Mo(110), with half a layer of O in threefold hollows (2×1), O atom (bonded to 3 Mo of the surface) of reacted N2O (split into N2 (on Mo) and O (on Mo)), coverage 0.89 per nm² | r2SCAN+rVV10 (remark: other products may be lower) | shortest O(adsorbate)–Mo(surface) bond length 2.00 angstrom | distance from O to the farthest surface Mo atom bonded to it 2.06 angstrom | perpendicular height above the outermost heavy atom of the adsorbate-free substrate 0.0 angstrom